{"formula": "Ti2O3", "sg": "Immm", "case": "N substituting for O (site 1 of 2), 1 in 27", "xc": "r2SCAN+D3(BJ)", "substitution energy [eV]": 1.9}
{"formula": "NiV2S4", "sg": "P-1", "case": "Cd substituting for V, 1 in 10", "xc": "r2SCAN meta-GGA", "substitution energy [eV]": 3.2}
{"formula": "monoclinic VInO₄", "sg": "C2/m", "case": "Ge-for-In substitution (site 2 of 2), site fraction 1/4", "xc": "HSE06 hybrid DFT", "substitution energy [eV]": 2.0}
{"formula": "TiZrN", "sg": "Pmn2₁", "case": "O-for-N substitution, site fraction 1/8", "xc": "MACE-MPA-0 (machine-learned potential)", "substitution energy [eV]": -1.8}
{"formula": "NiCo₂HfSi₅", "sg": "P3m1", "case": "Sn-for-Si substitution (site 5 of 5), site fraction 1/20", "xc": "rev-vdW-DF2", "remark": "doubtful: it includes the strain energy of another functional's geometry", "substitution energy [eV]": 1.4}
{"formula": "Au₅Ni₃", "sg": "Cmmm", "case": "Ag-for-Au substitution (site 1 of 3), site fraction 1/20", "xc": "r2SCAN meta-GGA", "substitution energy [eV]": 0.0}
{"formula": "PtRhSr₆", "sg": "P3̄1c", "case": "Al-for-Pt substitution, site fraction 1/4", "xc": "DFT-LDA", "remark": "doubtful: it includes the strain energy of another functional's geometry", "substitution energy [eV]": 2.4}
{"formula": "Bi₃Ag₄Ba₂Sb", "sg": "C222", "case": "Pb-for-Bi substitution (5-fold site), site fraction 1/9", "xc": "DFT (PBEsol)", "substitution energy [eV]": 0.5}